Computed values

Calculations on the trigonal VAlC₂ (112̄0) surface [P3m1] (film 6.8 angstroms in thickness) with GGA-PBE yield a valence band maximum below the vacuum level of 4.28 eV.

Calculations on the (100) surface of Nb4V2C3N3 [C2/m] (4.6 Å film) with GGA-PBEsol yield a specific surface energy of 2.77 J m-2.

With rSCAN, we obtain for the 4H-germanium (0001) surface (H-terminated 13.4 Å slab) a valence band maximum below the vacuum level of 4.48 eV.

Calculations on SnSiGe2 [R3m] with PET-OMAD-S (machine-learned potential) yield a V/N of 24.7 Å³/atom.